Calculated properties

We ran rev-vdW-DF2 on a neutral Cu vacancy in ZrCuGa (Imm2) (24-atom cell) and found that its average DOS within approximately ±0.4 eV of the Fermi level is 0.686 states/eV per atom.
When an Ir(Pd)⁰ center (site 1 of 2) in IrPd₃ (I4/mmm, tetragonal) (32-atom supercell) is calculated with r2SCAN, the average DOS within approximately ±0.4 eV of the Fermi level is 1.342 states/eV per atom.
We ran rVV10 on a Zn(Hf) center (10-fold site) in Hf₃Te₂ (I4/mmm, tetragonal) (1 of 15 replaced) and found that its average DOS within approximately ±0.4 eV of the Fermi level is 0.568 states/eV per atom.
When a V(Ge)⁰ center in LaPdZnGe₂ (I-4m2, tetragonal) (25-atom supercell) is calculated with PBEsol, the average DOS within approximately ±0.4 eV of the Fermi level is 0.393 states/eV per atom.
We ran r2SCAN on Pt₂Pd (I4/mmm, tetragonal) and found that its average DOS within approximately ±0.4 eV of the Fermi level is 1.477 states/eV per atom.
We ran HSE06 on Ba5Ga2Bi5 (C2/m) and found that its average DOS within approximately ±0.4 eV of the Fermi level is 0.331 states/eV per atom.
When a Cu(Ir) center in MnFeIrAl (R3m, rhombohedral) (1 of 8 replaced) is calculated with HISS (remark: doubtful: the cells may be in different spin or electronic states, so their differences needn't come from the stated change), the average DOS within approximately ±0.4 eV of the Fermi level is 0.246 states/eV per atom, the spin polarization near the Fermi level is -21.49 %, the total spin magnetic moment of the cell is 12.65 Bohr magnetons and the largest atomic spin magnetic moment is 4.161 Bohr magnetons.
We ran r2SCAN+rVV10 on a Liᵢ⁰ center in CaB₂NbO₆ (R-3, rhombohedral) (40-atom supercell) and found that its average DOS within approximately ±0.4 eV of the Fermi level is 0.640 states/eV per atom.
When Cd substituting for Al (site 4 of 5) in Ti4CuAl5 (P3m1) (1 in 20) is calculated with r2SCAN, the average DOS within approximately ±0.4 eV of the Fermi level is 0.713 states/eV per atom.
We ran r2SCAN on TaWSe₂Te₂ (P3m1, trigonal) and found that its average DOS within approximately ±0.4 eV of the Fermi level is 0.392 states/eV per atom.
We ran PBEsol on LaRh₄Sn₆ (I-42m, tetragonal) and found that its average DOS within approximately ±0.4 eV of the Fermi level is 0.465 states/eV per atom.
When a neutral Rh-on-Zr antisite in MgZrRhNi (F-43m) (32-atom cell) is calculated with optB88-vdW, the average DOS within approximately ±0.4 eV of the Fermi level is 0.686 states/eV per atom.
We ran optB88-vdW on Al substituting for Ga in RhPtGa4 (P4/mmm) (1 in 16) and found that its average DOS within approximately ±0.4 eV of the Fermi level is 0.445 states/eV per atom.
We ran r2SCAN on MgCu6Zn6 (P6/mmm) (remark: doubtful) and found that its average DOS within approximately ±0.4 eV of the Fermi level is 0.286 states/eV per atom.
When a V(C)⁰ center (site 4 of 4) in Hf₅Ta₂C₇ (C2/m, monoclinic) (42-atom supercell) is calculated with PBEsol, the average DOS within approximately ±0.4 eV of the Fermi level is 0.231 states/eV per atom.
We ran r2SCAN+D3(BJ) on NbV₂Ga₂ (C2/m, monoclinic) and found that its average DOS within approximately ±0.4 eV of the Fermi level is 0.590 states/eV per atom.
We ran HSE06 on LaAuSi (P63mc) and found that its average DOS within approximately ±0.4 eV of the Fermi level is 0.370 states/eV per atom.
When a Nb(Te) center in Ba₂CuTeO₆ (I4/mmm, tetragonal) (1 of 4 replaced) is calculated with PBEsol, the average DOS within approximately ±0.4 eV of the Fermi level is 0.283 states/eV per atom, the total spin magnetic moment of the cell is 4.926 Bohr magnetons and the largest atomic spin magnetic moment is 0.713 Bohr magnetons.
When a Li(Ni) center in NbIrNiZn (I-4m2, tetragonal) (1 of 8 replaced) is calculated with r2SCAN (remark: doubtful: the average over energy may be far from the value at the Fermi level itself, and can even change the other way), the average DOS within approximately ±0.4 eV of the Fermi level is 0.482 states/eV per atom.
We ran WC on a Ba(Sr) center (12-fold site) in Sr₃Pt₄Ge₂ (C2/m, monoclinic) (1 of 9 replaced) and found that its average DOS within approximately ±0.4 eV of the Fermi level is 0.434 states/eV per atom.
We ran OFR2 on a Hf(Ti) center (7-fold site) in Ti₅Se₄ (I4/m, tetragonal) (1 of 15 replaced) and found that its average DOS within approximately ±0.4 eV of the Fermi level is 0.770 states/eV per atom.
We ran SCAN+rVV10 on Ru₃Pt (P6₃/mmc, hexagonal) and found that its average DOS within approximately ±0.4 eV of the Fermi level is 1.029 states/eV per atom.
When a V(Ca)⁰ center in CaMg₆Y₂ (P-31m, trigonal) (54-atom supercell) is calculated with HSE06, the average DOS within approximately ±0.4 eV of the Fermi level is 0.677 states/eV per atom.
We ran rev-vdW-DF2 on a Mo(W) center in BaW₄O₁₂ (Im-3m, cubic) (1 of 8 replaced) and found that its average DOS within approximately ±0.4 eV of the Fermi level is 0.172 states/eV per atom.
We ran PBEsol on a Hᵢ⁰ center in Ba₂ScPbO₆ (Fm-3m, cubic) (40-atom supercell) (remark: doubtful: the cell isn't fully relaxed) and found that its average DOS within approximately ±0.4 eV of the Fermi level is 0.737 states/eV per atom.
We ran OFR2 on a Ga(Ru)⁰ center in Sr₂RuGa (R3m, rhombohedral) (28-atom supercell) and found that its average DOS within approximately ±0.4 eV of the Fermi level is 0.718 states/eV per atom.
We ran HSE06 on a V(Ge)⁰ center in Pd₅InGe (P4/mmm, tetragonal) (28-atom supercell) and found that its average DOS within approximately ±0.4 eV of the Fermi level is 0.309 states/eV per atom.
We ran HSE12s on a Hᵢ⁰ center in Hf₂ZrRhAu₂Al₃ (Amm2, orthorhombic) (36-atom supercell) and found that its average DOS within approximately ±0.4 eV of the Fermi level is 0.369 states/eV per atom.
We ran r2SCAN on Ti₇VSi₈ (Pmmm, orthorhombic) and found that its average DOS within approximately ±0.4 eV of the Fermi level is 0.577 states/eV per atom.
We ran r2SCAN on Mn substituting for V in Ti2VMoC4 (R3m) (1 in 4) and found that its average DOS within approximately ±0.4 eV of the Fermi level is 0.326 states/eV per atom, its spin polarization near the Fermi level is 6.48 % and its largest atomic spin magnetic moment is 2.567 Bohr magnetons.
When ordered TaPtSe₂.₅Te₁.₅ (P3m1, trigonal) is calculated with r2SCAN+D3(BJ)-ATM, the average DOS within approximately ±0.4 eV of the Fermi level is 0.393 states/eV per atom.
When a Ga(Pt) center in Sr₂PtPd₃ (R-3m, rhombohedral) (1 of 4 replaced) is calculated with LDA, the average DOS within approximately ±0.4 eV of the Fermi level is 0.474 states/eV per atom.